DFT results

compound, theory, remark, "distance from the As atom to its nearest neighbour, Mo (charge -1) [Å]", Bader charge of the As atom (charge -1) [e]
S-site As in free-standing 2H-MoS2 single layer, HSE06 hybrid DFT, "such sites, shapes and spins missed their lab check", 2.54, -0.25